Within GGA-PBEsol, rhombohedral ytterbium oxide chloride (YbOCl) (space group R-3m) is found to have a Hubbard-I f-to-conduction-band excitation energy of 7.6 eV.

LiCdI3 (space group R3m) (no spin) was studied in r2SCAN+rVV10, where its formation energy equals -0.93 eV atom⁻¹.

Within r2SCAN meta-GGA, CsPb (space group P42/nmc) is found to have a volume per atom of 51.3 Å3/atom.

orthorhombic PrPt2Al5 (space group Immm) was studied in r2SCAN meta-GGA, where its mass density equals 7.51 g/cm³ and its N(E_F) equals 0.26 per eV per atom.